DFT results

## Mn₄GaC₂As (space group P6̄m2)
DFT (r2SCAN) results
bulk modulus B_0: 156 GPa

## LaScAu4 (space group P4/mmm)
DFT (r2SCAN) results
bulk modulus B_0: 103 GPa

## MnPt₇Ge₂ (space group I4/mmm)
DFT (r2SCAN) results
bulk modulus B_0: 207 GPa

## KBaPSe₄ (space group Pnma)
r2SCAN+rVV10 results
bulk modulus B_0: 20 GPa

## Cs₂CeSc₂Se₆ (space group C2/m)
r2SCAN+rVV10 results
bulk modulus B_0: 34 GPa

## ZrNi₃Zn₉ (space group C2/m)
DFT (r2SCAN) results
bulk modulus B_0: 129 GPa

## Li₂ZnGeS₄ (space group Pc)
DFT (r2SCAN) results
bulk modulus B_0: 45 GPa

## LaPtGeSi₂ (space group I4mm)
DFT (r2SCAN) results
bulk modulus B_0: 115 GPa

## MgCr2F12 (space group P-1)
r2SCAN+U+rVV10 results
bulk modulus B_0: 22 GPa

## NaMnP (space group P4/nmm)
DFT (r2SCAN) results
bulk modulus B_0: 45 GPa

## La3As2Se (space group P-3m1)
r2SCAN+rVV10 results
bulk modulus B_0: 73 GPa

## CaSn₂Br₆ (space group C2/m)
r2SCAN+rVV10 results
bulk modulus B_0: 20 GPa

## Mn2VGe (space group P4/mmm)
DFT (r2SCAN) results
bulk modulus B_0: 94 GPa

## Sc₂RuAl (space group P4/mmm)
DFT (r2SCAN) results
bulk modulus B_0: 109 GPa

## In₅Ga₂Sn (space group P1̄)
DFT (r2SCAN) results
bulk modulus B_0: 44 GPa

## MgMoF₆ (space group R3̄)
r2SCAN+U results
bulk modulus B_0: 22 GPa

## Sr2AuZn4Al3 (space group P-4m2)
DFT (r2SCAN) results
bulk modulus B_0: 60 GPa

## Sc₃Nb₂WC₆ (space group C2/m)
DFT (r2SCAN) results
bulk modulus B_0: 247 GPa

## SrLa₂PtO₅ (space group P4/mbm)
DFT (r2SCAN) results
bulk modulus B_0: 120 GPa

## Zr₃Fe₈Ir (space group R3m)
DFT (r2SCAN) results
bulk modulus B_0: 158 GPa

## Ru₂O₃F₃ (space group R3̄)
DFT (r2SCAN) results
bulk modulus B_0: 79 GPa

## Ti₄WRh₃ (space group P4/mmm)
DFT (r2SCAN) results
bulk modulus B_0: 202 GPa

## Mg3Cr2O8 (space group C2221)
r2SCAN+U results
bulk modulus B_0: 120 GPa

## cubic Laves phase TmAl₂
DFT (r2SCAN) results
bulk modulus B_0: 90 GPa